1. RhAs₂ (P2₁/c), electron transport: r2SCAN with spin–orbit coupling (remark: The undoped crystal's own electrons and holes change the coefficient by 10 μV/K or more up to 10¹⁹ per cm³ at 600 K and up to 10²⁰ at 900 K, and the second set's often at heavier doping and lower temperature too. Those values, of which some even have their sign reversed, hang on the gap, and on giving electrons and holes the same relaxation time. r2SCAN usually makes a gap too narrow. HSE06 gives these bands a gap of 0.68 eV) thermopower S with 1e+18 carriers/cm³ at 600 K -58 μV/K, thermopower S with 1e+19 carriers/cm³ at 600 K -442 μV/K, thermopower S with 1e+20 carriers/cm³ at 600 K -319 μV/K, thermopower S with 1e+21 carriers/cm³ at 600 K -162 μV/K
2. ZrSeS (P3m1), electrons: HSE06 with spin–orbit coupling thermopower S with 1e+18 carriers/cm³ at 600 K -696 μV/K, thermopower S with 1e+19 carriers/cm³ at 600 K -498 μV/K, thermopower S with 1e+20 carriers/cm³ at 600 K -304 μV/K, thermopower S with 1e+21 carriers/cm³ at 600 K -134 μV/K
3. ScSbTe₃ (Pnma), electron transport: HSE06 with spin–orbit coupling thermopower S with 1e+18 carriers/cm³ at 600 K -579 μV/K, thermopower S with 1e+19 carriers/cm³ at 600 K -381 μV/K, thermopower S with 1e+20 carriers/cm³ at 600 K -186 μV/K, thermopower S with 1e+21 carriers/cm³ at 600 K -27 μV/K
4. ZnPt₃O₆ (Cmmm), electron transport: r2SCAN with spin–orbit coupling (remark: The undoped crystal's own electrons and holes change the coefficient by 10 μV/K or more up to 10²⁰ per cm³ at 600 K and up to 10²⁰ at 900 K, and the second set's often at heavier doping and lower temperature too. Those values, of which some even have their sign reversed, hang on the gap, and on giving electrons and holes the same relaxation time. r2SCAN usually makes a gap too narrow. HSE06 gives these bands a gap of 1.12 eV) thermopower S with 1e+18 carriers/cm³ at 600 K 290 μV/K, thermopower S with 1e+19 carriers/cm³ at 600 K 8 μV/K, thermopower S with 1e+20 carriers/cm³ at 600 K -378 μV/K, thermopower S with 1e+21 carriers/cm³ at 600 K -203 μV/K
5. Cu₂WTe₄ (I-42m), electron transport: HSE06 with spin–orbit coupling thermopower S with 1e+18 carriers/cm³ at 600 K -689 μV/K, thermopower S with 1e+19 carriers/cm³ at 600 K -493 μV/K, thermopower S with 1e+20 carriers/cm³ at 600 K -309 μV/K, thermopower S with 1e+21 carriers/cm³ at 600 K -170 μV/K
6. Bi₄Se₃S₃ (Pmc2₁), p-type transport: r2SCAN with spin–orbit coupling (remark: The undoped crystal's own electrons and holes change the coefficient by 10 μV/K or more up to 10¹⁹ per cm³ at 900 K, and the second set's often at heavier doping and lower temperature too. Those values hang on the gap, and on giving electrons and holes the same relaxation time. r2SCAN usually makes a gap too narrow. HSE06 gives these bands a gap of 1.11 eV) thermopower S with 1e+18 carriers/cm³ at 600 K 624 μV/K, thermopower S with 1e+19 carriers/cm³ at 600 K 429 μV/K, thermopower S with 1e+20 carriers/cm³ at 600 K 240 μV/K, thermopower S with 1e+21 carriers/cm³ at 600 K 102 μV/K
7. rock-salt BaO (Fm-3m), p-type transport: r2SCAN with spin–orbit coupling thermopower S with 1e+18 carriers/cm³ at 600 K 764 μV/K, thermopower S with 1e+19 carriers/cm³ at 600 K 566 μV/K, thermopower S with 1e+20 carriers/cm³ at 600 K 369 μV/K, thermopower S with 1e+21 carriers/cm³ at 600 K 188 μV/K
8. Ag₂GaAlO₄ (P-3m1), electron transport: HSE06 with spin–orbit coupling thermopower S with 1e+18 carriers/cm³ at 600 K -487 μV/K, thermopower S with 1e+19 carriers/cm³ at 600 K -292 μV/K, thermopower S with 1e+20 carriers/cm³ at 600 K -121 μV/K
9. rock-salt SrO (Fm-3m), electrons: r2SCAN with spin–orbit coupling thermopower S with 1e+18 carriers/cm³ at 600 K -607 μV/K, thermopower S with 1e+19 carriers/cm³ at 600 K -409 μV/K, thermopower S with 1e+20 carriers/cm³ at 600 K -218 μV/K, thermopower S with 1e+21 carriers/cm³ at 600 K -71 μV/K
10. Hf₂ZrNi₄Sb₄ (I-42m), p-type transport: r2SCAN with spin–orbit coupling (remark: The undoped crystal's own electrons and holes change the coefficient by 10 μV/K or more up to 10¹⁸ per cm³ at 600 K and up to 10¹⁹ at 900 K, and the second set's often at heavier doping and lower temperature too. Those values, of which some even have their sign reversed, hang on the gap, and on giving electrons and holes the same relaxation time. HSE06 gives these bands a gap of 0.87 eV) thermopower S with 1e+18 carriers/cm³ at 600 K 689 μV/K, thermopower S with 1e+19 carriers/cm³ at 600 K 524 μV/K, thermopower S with 1e+20 carriers/cm³ at 600 K 328 μV/K, thermopower S with 1e+21 carriers/cm³ at 600 K 144 μV/K
11. Pr₂O₂S (P-3m1), electron transport: HSE06 thermopower S with 1e+18 carriers/cm³ at 600 K -587 μV/K, thermopower S with 1e+19 carriers/cm³ at 600 K -389 μV/K, thermopower S with 1e+20 carriers/cm³ at 600 K -201 μV/K, thermopower S with 1e+21 carriers/cm³ at 600 K -69 μV/K
12. K₂(OH)Br (P2₁/m), p-type transport: HSE06 with spin–orbit coupling thermopower S with 1e+18 carriers/cm³ at 600 K 766 μV/K, thermopower S with 1e+19 carriers/cm³ at 600 K 567 μV/K, thermopower S with 1e+20 carriers/cm³ at 600 K 370 μV/K, thermopower S with 1e+21 carriers/cm³ at 600 K 185 μV/K